First-principles data

HSE06 on r²SCAN geometries gives a Zn atom (bonded to 3 O and 1 H; to 4 O without the defect; 1.71 Å from the defect) (the higher in coupling of 2 such) at an O vacancy holding two H (charge 0; as two H on metals; the missing O was bonded to 1 Ga and 3 Zn; nearest metals Ga at 1.8 Å, Zn at 2.0 Å, Zn at 2.7 Å, Zn at 2.8 Å and Zn at 3.1 Å) in amorphous ternary oxide containing gallium and zinc in a mole ratio of 1 to 5 (remark: such values missed their lab check; a learned potential made the glass) a nuclear quadrupole coupling constant C_Q of ⁶⁷Zn of 10.3 MHz.
optB88-vdW//rev-vdW-DF2 predicts that MoSi2 deposition via Mo(C6H6)2(g) + 2 SiH4(g) → MoSi2(s) + C6H6(g) + 3 C2H2(g) + 4 H2(g) (remark: this method missed its lab check, putting depositions too far uphill) has an electronic reaction energy ΔEr of 4.06 eV, a free energy change of the reaction at 200 °C, 1 bar of each gas of 0.29 eV, a free energy change of the reaction at 300 °C, 1 bar of each gas of -0.42 eV and a free energy change of the reaction at 400 °C, 1 bar of each gas of -1.14 eV.
r²SCAN+rVV10 gives single-layer Al2O3 with an α-In2Se3-type structure (uniform polarization reversal at fixed lattice, starting with the fourfold metal below and sixfold above, s is the path length over all atoms) (remark: not checked against measurements) an electrostatic potential difference Δφ at reaction coordinate s = 0.26 Å, vacuum above minus below of -4.02 V, an electrostatic potential difference Δφ at reaction coordinate s = 0.55 Å, vacuum above minus below of -3.63 V, an electrostatic potential difference Δφ at reaction coordinate s = 0.83 Å, vacuum above minus below of -2.93 V, an electrostatic potential difference Δφ at reaction coordinate s = 1.04 Å, vacuum above minus below of -2.24 V, an electrostatic potential difference Δφ at reaction coordinate s = 1.38 Å, vacuum above minus below of -0.98 V and an electrostatic potential difference Δφ at reaction coordinate s = 1.66 Å, vacuum above minus below of -0.23 V.
DFT-PBEsol gives the band of the C-H stretch of CH2 bonded to C and N (the lower in wavenumber of 2 such; one mode per cell) at the reacting site before the step O-Hf(NEtMe)(OH)2* + H2O → O-Hf(OH)3* + HNEtMe (earlier: Hf(NEtMe)4 binds at O-H and loses NEtMe as HNEtMe, then H2O replaces the grafted group's NEtMe with OH, releasing HNEtMe (twice)) on α-cristobalite SiO2(101) slab bearing 4.9 single silanols (≡Si-OH) per square nanometer of surface (1.6 nm² cell) (remark: such values missed their lab check in r2SCAN+rVV10) a wave number (harmonic) of 2871 cm⁻¹.
r²SCAN+rVV10 gives cation–anion co-doped tetragonal Hf0.5Zr0.5O2 (P42/nmc) with Y on 12.5% of cation sites and F on 6.25% of anion sites (stress-free, one quasi-random Hf14Zr14Y4O60F4 cell) an effective CN of O of 3.4, an average length of bonds to O of 2.158 Å, an effective CN of F of 2.3 and an average length of bonds to F of 2.144 Å.
PW6B95-D3(BJ)//ωB97X-D3(BJ) gives the gas-phase oxidative addition Ru(cod)(CO)2 + SiH2Cl2 → Ru(SiH2Cl)(cod)Cl(CO)2 (cod: 1,5-cyclooctadiene) (remark: the same calculation in ωB97M-V missed its lab check on activation energies) an activation enthalpy ΔH‡ at 298 K for the singlet pathway from isolated reactants of -14.0 kJ mol⁻¹.
HSE06 on r²SCAN+rVV10 geometries predicts that ZB GaN containing 4.17% magnesium and 4.17% germanium (cation basis) (stress-free, one quasi-random Ga44Mg2Ge2N48 cell) (remark: not checked against measurements) has an energy relative to the wurtzite phase of 27.5 meV per formula unit.
r²SCAN+rVV10 predicts that an O monovacancy near the interface of ZnO(11-20) capped with amorphous Al2O3 (5.3 Å into the amorphous Al2O3 from interface 1, total charge 0, reaction: the O vacancy + H2 → 2 H on its cations) (remark: one path at one site in one model; not checked against measurements) has an EIS − E(site⁰) − E(H2, gas) of 0.26 eV, an energy at the top of the minimum-energy path relative to the unreacted neutral site and isolated H2 of 0.91 eV and an EFS relative to neutral site + H2(g) of -0.88 eV.
PBEsol ΔSCF on r²SCAN geometries predicts that rhodium in an interstitial position (Rh_{i}) in wurtzite gallium nitride (charge -1, atom: N with 3 Ga at 1.85 to 1.95 Å and 1 Rh at 2.08 Å, 2.1 Å from the defect) (remark: such values missed their lab check) has a N 1s core-level shift relative to the perfect crystal of -1.34 eV.
LAK on r²SCAN geometries gives an O atom (bonded to 1 In and 2 Ga at 1.83 to 2.17 Å) in amorphous In-Ga-Zn-O (In:Ga:Zn = 1:3:2) (defect-free, quenched sample 6) (remark: such values missed their lab check; a learned potential made the glass) an electric quadrupole coupling constant C_Q of the O-17 nucleus of 4.22 MHz.
r²SCAN with a full core hole gives the mean spectrum of 8 random O atoms in amorphous In-Ga-Zn-O (In:Ga:Zn = 3:1:2) (defect-free, quenched sample 5, 1 eV broadening, energy scale calibrated to ZnO's measured peak) (remark: such values missed their lab check; a learned potential made the glass) an onset energy of the oxygen K-edge NEXAFS spectrum at the 0.25 Mb level of 531.69 eV, a centroid energy of the O K-edge absorption spectrum between 528 and 548 eV of 538.49 eV and a position of the only O K-edge absorption peak of 534.5 eV.
r²SCAN on HSE06 geometries predicts that a technetium-on-titanium substitution (Tc_{Ti}) in rutile (titanium dioxide) (charge +1, spin 1, about C2 symmetry, nucleus: O with 1 Tc at 1.85 Å and 2 Ti at 2.08 Å, 1.85 Å from the atom with the most spin) (remark: in a test radical the isotropic part was over 25% off the all-electron value) has an a_iso(¹⁷O) of -2.33 MHz and a ¹⁷O anisotropic hfi parameter (A∥ − a)/2 of -6.73 MHz.
HSE06 on r²SCAN geometries gives Ga-site-doped GaN (P63mc, [Al]/([Al]+[Ga]) = 6.25%, N_Al = 2.7×10²¹ cm⁻³) (periodic array of neutral dopants, at the undoped r2SCAN lattice, no spin-orbit coupling) (remark: not checked against measurements) an EV(doped) − EV(undoped) with the host cores aligned of -0.039 eV, a valence-band-edge spectral weight after doping of 97 %, an aluminum character of the valence band edge of 0.5 %, a CBM energy of the doped crystal relative to the pristine CBM, after alignment at the host cores of 0.050 eV, a CBM spectral weight of 100 % and a percentage contribution of aluminum to the conduction band minimum (CBM) of 1.1 %.
r²SCAN+rVV10 with HSE06 band edges predicts that an iridium-on-germanium substitution (Ir_{Ge}) in Ge4SeS3 in P-1 (an ordered alloy, on the 2i site with 2 S + 1 Se neighbours at a mean 2.48 Å) (remark: spin-orbit coupling matters here, and is left out; less sure for a partly filled d or f shell; a charge may not be stable) has an ε(1+/0) − Ev of 0.61 eV, a donor ionization energy (1+/0) of 1.01 eV, an acceptor ionization energy (0/1-) of 0.75 eV, an Ec − ε(0/1-) of 0.87 eV, an ε(1-/2-) − Ev of 1.12 eV and an Ec − ε(1-/2-) of 0.50 eV.
r²SCAN+rVV10//rev-vdW-DF2 predicts that H2O2(ads) on CH2CHCH2-precovered Rh(111) with a CH2CHCH2 areal density of 3.0 × 10^14 cm⁻² (1.01 nm² cell) (remark: the same calculation in rev-vdW-DF2 missed its lab check on clean surfaces; the slab's lower magnetic state isn't used) has a ΔE_ads (negative for stable adsorption) of -0.76 eV.
rev-vdW-DF2//r²SCAN+rVV10 gives the reaction Al* + F* + CH3COOH(g) → Al(CH3COO)* + HF(g) at a top Al atom (originally bonded to 6 F) on six-coordinate site of α-AlF3(01-12) (1.92 nm² cell) (remark: not checked against measurements) a reaction energy of the ligand's uptake of -1.12 eV.
DFT-HSE06 gives the aluminum–nitrogen complex (Al_{Si}–N_{O}) in zircon-type ZrSiO4 (charge +3, spin 1/2, about C1 symmetry, nucleus: N with 1 O at 1.16 Å, part of the defect and with the most spin) a site-projected net spin of p character (PAW sphere) of 0.496 electrons.
LAK on r²SCAN geometries predicts that an In atom (neighbours O at 2.10, 2.13, 2.14, 2.14 and 2.15 Å; nearest metal Zn at 3.07 Å; 4.04 Å from the defect) at an O vacancy with one H 2.6 Å away (charge 0; as H on metal; the missing O was bonded to 3 In and 1 Zn; the metals nearest to the vacant site are In at 1.8 Å, Zn at 1.9 Å, In at 2.2 Å, In at 2.7 Å and In at 3.4 Å) in amorphous ternary oxide containing indium and zinc in a mole ratio of 2 to 1 (remark: not checked against measurements; a learned potential made the glass; the structure isn't a minimum in HSE06; it may ionize in a larger cell; the isotropic part lacks core polarization; this form is never the stable one in HSE06) has a ¹¹⁵In Fermi contact hyperfine coupling of 58.4 MHz, a principal value of A(¹¹⁵In) with the smallest magnitude of 58.0 MHz, an intermediate-magnitude principal value of the ¹¹⁵In hyperfine tensor of 58.1 MHz and a ¹¹⁵In HFCC (largest-magnitude principal component) of 59.2 MHz.
LC-ωPBE-D3(BJ)/SMD//B3LYP-D4 gives the aqueous oxidation of the In-Sb bond of In(OH)2(H2O)-SbH2 (a cluster model of InSb) by H2O2 (3 further explicit waters, etchant at 1 mol/L, multistep oxidation) (remark: this method missed its lab check; the change with temperature is unreliable; the metal has fewer neighbors than in many solids, so may react far more easily than its film; the metal may hold too few waters; ωB97M-V's barriers on metals are below measured ones) a log10 of the Eyring rate constant per bond (s⁻¹) at 80 °C and 1 M etchant of -7.7.
ωB97X-D3(BJ) gives the transition state for the gas-phase ligand-exchange reaction RuOF4 + Al(CH3)2Cl → RuOClF3 + Al(CH3)2F (singlet path, step 1 of 2) an absolute frequency of the imaginary mode of 38 cm⁻¹ and a Hirshfeld group charge Q of the atoms originating from the first reactant of 0.27 e.
rev-vdW-DF2 predicts that HN(CH3)2 on Al-terminated NiAl(100) (remark: this method missed its lab check on binding energies) has a Gibbs free energy change on adsorption (harmonic) at 200 °C and 10 Pa of -0.10 eV, a Gibbs free energy change on adsorption (harmonic) at 300 °C and 10 Pa of 0.15 eV and a Gibbs free energy change on adsorption (harmonic) at 400 °C and 10 Pa of 0.41 eV.
PBEsol on HSE06 geometries predicts that Fe on Ga's site next to Zn on Ga's site in β-Ga2O3 in C2/m (charge +1, spin 3/2, on the Ga site with 4 O at a mean 1.84 Å and the Ga site with 6 O at a mean 2.00 Å, about C1 symmetry) (remark: the ground state is unsure) has a net spin magnetization summed over all Fe sites of 2.14 electrons, a net spin magnetization summed over all Ga sites of 0.03 electrons, a net spin magnetization summed over all O sites of 0.80 electrons and a net spin magnetization summed over all Zn sites of 0.02 electrons.
DFT-r2SCAN predicts that In-segregated Mo(110)/TiN(001) coincidence interface (substituting for Mo 3.2 Å from the interface plane, one solute atom per 0.84 nm², matched at 12:10 surface cells, rotated by 26.2°, TiN strained by -1.9% and -4.1%) (remark: not checked against measurements; an idealized interface, with no sites tried inside the TiN) has an impurity segregation energy with respect to the substitutional position in bulk Mo (negative = attractive) of -0.52 eV.
transition-state theory on r²SCAN+rVV10 predicts that a single Au adatom on Cu(110) under 3% of biaxial compression (remark: not checked against measurements) has a hopping rate per path in the second easiest direction at 25 °C of 8.5e-05 s⁻¹, a hopping rate per path in the second easiest direction at 100 °C of 0.17 s⁻¹, a hopping rate per path in the second easiest direction at 250 °C of 990 s⁻¹ and a hopping rate per path in the second easiest direction at 400 °C of 120000 s⁻¹.
DFT-r2SCAN gives a Ga atom (bonded to 5 O; 3.94 Å from the defect) at an O vacancy with one H 3.2 Å away (charge -1; as H on metal; the missing O was bonded to 1 In and 2 Ga; the metals nearest to the vacant site are In at 1.7 Å, Ga at 1.7 Å, Ga at 2.2 Å, Ga at 2.6 Å and Ga at 3.5 Å) in amorphous ternary oxide containing indium and gallium in a mole ratio of 1 to 1 (remark: such values missed their lab check; a learned potential made the glass; metals trap two of the electrons, and in HSE06 such forms are almost never as stable as charge +1; includes a lasting rearrangement of the glass) a NQCC C_Q for Ga-71 of 5.9 MHz and an asymmetry parameter η of the electric field gradient tensor of 0.74.
r²SCAN with half a core hole gives an O atom (neighbours Ga at 1.91 Å (which has 5 O), Zn at 1.93 Å (4 O), Zn at 1.97 Å (5 O)) in amorphous In-Ga-Zn oxide (In:Ga:Zn = 2:1:2) (defect-free, quenched sample 6, 1 eV broadening, energy scale calibrated to ZnO's measured peak) (remark: not checked against measurements; a learned potential made the glass) a maximum cross-section σ_max of the 1st of 2 O K-edge absorption peaks of 1.15 Mb and a maximum cross-section σ_max of O K-edge absorption peak 2 of 2 of 0.62 Mb.
RPBE predicts that the Si→C substitution at the coincident-site-lattice interface of C54 TiSi2(001) and Ru(0001) (one solute atom per 0.79 nm², matched at 1:3 surface cells, rotated by 29.9°, Ru strained by 2% and 1.4%, with a the shortest axis and c the longest) (remark: the same calculation in r2SCAN missed its lab check; an idealized interface, with no sites tried inside the Ru; may depend strongly on the coverage; the conductor would break within itself first) has a Rice-Wang change in work of separation per solute atom, solute on the TiSi2 fracture surface (negative if embrittling) of -1.69 eV.
DFT-r2SCAN predicts that a Ge3≡Ge• dangling bond near the GeO2/Ge(001) interface (1.5 Å into the Ge from interface 2, total charge -1, reaction: Ge-H → bare Ge + H in a nearby bond) (remark: one path at one site in one model; the bonds that change differ from those named; not checked against measurements) has an energy of the transition state relative to the neutral passivated site alone and an electron at the conduction edge of Ge of 1.72 eV.
DFT-r2SCAN gives an O atom (bonded to 2 In and 1 Ga; 1.49 Å from the defect) at interstitial H (charge +1; as a hydroxyl; nearest metals Zn at 2.4 Å, Zn at 2.5 Å, In at 2.5 Å, Ga at 2.7 Å and In at 2.7 Å) in amorphous In-Ga-Zn-O (In:Ga:Zn = 2:1:3) (remark: such values missed their lab check; a learned potential made the glass; includes a lasting rearrangement of the glass) an electric quadrupole coupling constant C_Q of the O-17 nucleus of 2.32 MHz and an asymmetry parameter η of the electric field gradient tensor of 0.58.
DFT-HSE06 predicts that Ga-on-As substitution close to the interface of a pseudomorphic In0.5Ga0.5As layer on InP(001) (6.7 Å into the In0.5Ga0.5As from interface 1, at a site bonded to 2 Ga + 2 In) (remark: one site in one model) has a net spin magnetic moment in charge state 0 of 0.00 μ_B, a closest-neighbor bond length of the Ga atom, to another Ga, charge state 0 of 2.421 Å and a Q(Ga) from IAO analysis, charge state 0 of -0.17 e.
HISS predicts that a silver-on-indium substitution (Ag_{In}) in bixbyite indium oxide (on the In site with 6 O neighbours at a mean 2.18 Å, net spin 0 μB at charge +2 and 1 μB at charge +1) (remark: a lower electronic state was found; such values missed their lab check) has a vertical transition energy for radiative electron capture, initial charge state +2 of 1.70 eV.
PW6B95-D3(BJ)//ωB97X-D3(BJ) predicts that the gas-phase ligand exchange AlHCl2 + BH3 → AlH2Cl + BH2Cl (remark: not checked against measurements) has a molar reaction enthalpy ΔrH at T = 298 K of 55.2 kJ mol⁻¹.